Simulation summary

| formula | system | theory | result |
|---|---|---|---|
| CHCHCO adsorbed on the Ru(0001) surface | - | rev-vdW-DF2 | shortest bond from adsorbate C to surface Ru 2.04 Å; shortest bond from adsorbate O to surface Ru 2.09 Å; longest C-H bond length within the adsorbate 1.13 Å; longest C-C bond length within the adsorbate 1.45 Å; C-O bond length within the adsorbate 1.31 Å |
| aniline adsorbed on bare RuAl(110) | coverage 1.00 per nm², intact | r²SCAN+rVV10 | shortest bond from adsorbate C to surface Ru 2.19 Å; shortest bond from adsorbate N to surface Ru 2.25 Å; largest change in C-C bond length on adsorption 0.075 Å; largest change in C-N bond length on adsorption 0.035 Å; largest change in C-H bond length on adsorption 0.016 Å |